DFT results

Q: What does PET-OMat-S (machine-learned potential) give for Ta₃V₃FeIr [R3]?
A: The vt (polycrystal) is 2.664 km/s and the elastic Debye temperature θD is 359.5 K.

Task: estimate the HSE06 result for a (001)-oriented surface of bct Sn [I4/mmm] (16.9 Å film).
Answer: density of states within about 0.2 eV of the Fermi energy 0.427 states/eV per atom